DFT results

formula  symmetry  case  functional  remark  result  measured
MoPt5  P-62m  -  AM05  -  density of states within about 0.2 eV of the Fermi energy 1.219 states/eV per atom  -
HfTiNbGa  P4mm  constrained to the HfTiNbSn lattice  DFT (r2SCAN)  -  density of states within about 0.2 eV of the Fermi energy 1.083 states/eV per atom; mean carrier speed at the Fermi energy 3.219 10⁵ m/s; Voigt–Reuss–Hill shear modulus 35.10 GPa; polycrystalline Young's modulus (Hill) 92.85 GPa; c11 109.6 GPa; c12 78.80 GPa  -
Zr2TaSb  P4/mmm  -  WC  -  density of states within about 0.2 eV of the Fermi energy 0.594 states/eV per atom; mean carrier speed at the Fermi energy 4.084 10⁵ m/s  -
WVTe4  Cmm2  -  r2SCAN+rVV10  -  density of states within about 0.2 eV of the Fermi energy 0.590 states/eV per atom  -
Ni2GeSi  P21  -  DFT (LDA)  -  density of states within about 0.2 eV of the Fermi energy 0.380 states/eV per atom  -
rocksalt gallium telluride  -  under 4 GPa  WC  -  density of states within about 0.2 eV of the Fermi energy 0.371 states/eV per atom; mean carrier speed at the Fermi energy 12.18 10⁵ m/s  -
Zr6IrCo  I4/mmm  -  DFT (r2SCAN)  -  density of states within about 0.2 eV of the Fermi energy 0.725 states/eV per atom; near-EF spin polarization -11.56 %; largest local spin magnetic moment μ_spin 1.620 μB  -
B2 CoFe  -  -  HSEsol  -  density of states within about 0.2 eV of the Fermi energy 0.158 states/eV per atom; near-EF spin polarization 47.54 %; largest local spin magnetic moment μ_spin 3.273 μB  ordered moment 3 μB (B2, for Fe, ordered alloy, approximate value, polarised neutron diffraction)
UFe4Si4  I4/m  +2.4% biaxial strain in the (001) plane  PBEsol+SOC  not the ground state  density of states within about 0.2 eV of the Fermi energy 1.246 states/eV per atom; largest local spin magnetic moment μ_spin 1.542 μB; largest orbital moment magnitude on any atom 1.710 μB  -
In5N2As3  Imm2  -  DFT (r2SCAN)  -  density of states within about 0.2 eV of the Fermi energy 0.033 states/eV per atom  -
Sc2RuIr  Fm-3m  -  DFT (r2SCAN)  -  density of states within about 0.2 eV of the Fermi energy 0.424 states/eV per atom; mean carrier speed at the Fermi energy 8.000 10⁵ m/s; Voigt–Reuss–Hill shear modulus 79.01 GPa; polycrystalline Young's modulus (Hill) 204.8 GPa; c11 293.9 GPa; c12 104.3 GPa  -
Pt3Cu4  R3m  -1% (0001) biaxial strain  hybrid DFT (HSE06)  -  density of states within about 0.2 eV of the Fermi energy 0.309 states/eV per atom  -
Sn2PtTe6  P-3m1  -3.6% biaxial strain parallel to (10-10), zero out-of-plane strain  hybrid DFT (HSE06)  -  density of states within about 0.2 eV of the Fermi energy 0.304 states/eV per atom  -
WP4  C2/c  -  DFT (r2SCAN)  -  density of states within about 0.2 eV of the Fermi energy 0.086 states/eV per atom  -
Y5CN4  I4/m  constrained to the Sc5CN4 lattice  WC  -  density of states within about 0.2 eV of the Fermi energy 0.302 states/eV per atom  -
Sr2Au3Ag4  Fmmm  -1.5% uniaxial strain along [001]  DFT (r2SCAN)  -  density of states within about 0.2 eV of the Fermi energy 0.332 states/eV per atom; strain-induced change in total energy 1.112 meV per atom; uniaxial stress (tension positive) -1.230 GPa  -
Ga2GeN  P6_3/mmc  under 9 GPa  BEEF-vdW  -  density of states within about 0.2 eV of the Fermi energy 0.337 states/eV per atom  -
RuNiAl2  P4/mmm  +3% biaxial strain parallel to (100), zero out-of-plane strain  v2-sregTM  -  density of states within about 0.2 eV of the Fermi energy 0.247 states/eV per atom; mean carrier speed at the Fermi energy 5.873 10⁵ m/s  -
Y2Os2CGe2  C2/m  -  DFT (LDA)  -  density of states within about 0.2 eV of the Fermi energy 0.356 states/eV per atom  -
CrMn3Ni2  Amm2  +1.6% biaxial strain in the (001) plane  DFT-PBEsol  -  density of states within about 0.2 eV of the Fermi energy 1.388 states/eV per atom; strain-induced change in total energy 7.569 meV per atom; average in-plane stress (tensile positive) 6.997 GPa  -
NbMo3Co3  P-6m2  under uniaxial strain of -2.25% in the [11-20] direction, other dimensions fixed  DFT (r2SCAN)  -  density of states within about 0.2 eV of the Fermi energy 0.875 states/eV per atom; strain-induced change in total energy 9.830 meV per atom; uniaxial stress (tension positive) -11.04 GPa  -
Fe5Pt2PdNi2  P4/mmm  -2.4% (100) biaxial strain  DFT-PBEsol  -  density of states within about 0.2 eV of the Fermi energy 0.764 states/eV per atom; near-EF spin polarization -50.62 %; largest local spin magnetic moment μ_spin 2.712 μB; average in-plane stress (tensile positive) -11.24 GPa  -
Ir2PtPd  P4/mmm  -  hybrid DFT (HSE06)  -  density of states within about 0.2 eV of the Fermi energy 0.842 states/eV per atom; mean carrier speed at the Fermi energy 4.958 10⁵ m/s; Voigt–Reuss–Hill shear modulus 145.7 GPa; polycrystalline Young's modulus (Hill) 377.1 GPa; c11 474.3 GPa; c12 195.2 GPa  -
fluorite-type lead dioxide  -  under 1.5 GPa  DFT (LDA)  -  density of states within about 0.2 eV of the Fermi energy 0.227 states/eV per atom; mean carrier speed at the Fermi energy 2.261 10⁵ m/s  -